DFT results

Sr2PdZnAl6 (R-3), Pb substituting for Al, 1 in 24 / GGA-PBEsol / near-Fermi-level density of states (DOS, window half-width ≈ 0.4 eV): 0.322 states/eV per atom
CuAl7 intermetallic (Fm-3m), point defect Ag_Cu, doped with 12.5% silver / r²SCAN (remark: doubtful: the k-mesh, or the interpolation on it, may be too coarse) / near-Fermi-level density of states (DOS, window half-width ≈ 0.4 eV): 0.343 states/eV per atom
Sc3CoZn2 intermetallic (P4/mmm) / BEEF-vdW / near-Fermi-level density of states (DOS, window half-width ≈ 0.4 eV): 0.738 states/eV per atom / spin polarization P close to the Fermi level: 2.77 % / maximum site-projected spin moment: 0.859 μ_B
NiAs-type AlP (P6_3/mmc), point defect Au_Al, 1 in every 18 substituted / GGA-PBEsol / near-Fermi-level density of states (DOS, window half-width ≈ 0.4 eV): 0.207 states/eV per atom
PdAg5 intermetallic (Cmmm) / r²SCAN+rVV10 / near-Fermi-level density of states (DOS, window half-width ≈ 0.4 eV): 0.258 states/eV per atom
Cr (Pm-3n) / HISS / near-Fermi-level density of states (DOS, window half-width ≈ 0.4 eV): 0.349 states/eV per atom
strontium magnesium platinum silicide (SrMg2PtSi) (I4mm) / r²SCAN / near-Fermi-level density of states (DOS, window half-width ≈ 0.4 eV): 0.390 states/eV per atom
NbMo2Pt4Al4 intermetallic (Cm), point defect V_Pt^{0} (next to 2 Al, 2 Mo, 2 Nb and 6 Pt), 33-atom simulation cell / HSE (remark: doubtful: the average over energy may be far from the value at the Fermi level itself, and can even change the other way) / near-Fermi-level density of states (DOS, window half-width ≈ 0.4 eV): 0.409 states/eV per atom